First-principles data

Q: What does r²SCAN give for Al on Hf's site next to Al on Hf's site in monoclinic HfO2 (P21/c) (charge 0)?
A: The Bader charge of O (mean over 2 atoms 4.0 Å from the defect's centre) is -1.40 e and the Bader charge of Hf (mean over 2 atoms 5.0 Å from the defect's centre) is 2.64 e.